DFT results

Compound & Symmetry & Case & Theory & Remark & Magnetic moment [μB/atom] \\
\hline
trigonal Mn$_2$GeI$_6$ & #162 & - & SCAN+rVV10 & not the ground state & 1.11 \\
tetragonal NbMoF$_6$ & #123 & - & r2SCAN & doubtful & 0.31 \\
YZn$_2$Ga & - & (10-10)-oriented film, ca. 7 Å thick, in the ordered crystal's own setting, outermost Y sites occupied by Gd & PBEsol+U+SOC & - & 0.91 \\
UCu2Ge2 & I4/mmm & (100) surface, 7.9 Å film & r2SCAN & - & 0.61 \\
monoclinic MnFe$_3$B$_4$ & #7 & - & PBEsol & - & 0.75 \\
Mn$_3$Fe$_2$Co & - & (010)-oriented film, ca. 8 Å thick, in the ordered crystal's own setting, outermost Mn sites occupied by Pt & PBEsol & doubtful: the cells may be in different spin or electronic states, so their differences needn't come from the stated change & 1.40 \\
(010)-oriented orthorhombic FePt$_3$Ni$_4$ surface & #71 & slab thickness = 9.4 Å & PBEsol & - & 0.86 \\
CeGa2 & P6/mmm & (11-20) surface, 6.3 Å film & PBEsol & - & 0.33 \\
CoCu2 & P-6m2 & (11-20) surface, 3.7 Å film & HSE06 & - & 0.72 \\
EuPtGe & P213 & - & HSE06 & - & 2.33 \\
CuAgB2F10 & P4 & - & optB86b-vdW & - & 0.07 \\
(10-10)-oriented rhombohedral CoSnF$_6$ surface & #148 & slab thickness = 6.0 Å & WC & - & 0.38 \\